DFT results

We ran r²SCAN+rVV10 on the cubic GaAs(110)/tetragonal AlInAs2(112) [zincblende (110)] interface, coincidence cell 2 (remark: not checked against measurements) and found that its valence band offset (GaAs relative to AlInAs2) is 0.14 eV and its conduction band offset (GaAs relative to AlInAs2) is -0.07 eV.

We ran r²SCAN+rVV10 with HSE06 band edges on the rhombohedral NaInSe2(10-14)/cubic ZnSe(110) interface and found that its valence band offset (NaInSe2 relative to ZnSe) is -0.48 eV and its conduction band offset (NaInSe2 relative to ZnSe) is -1.04 eV.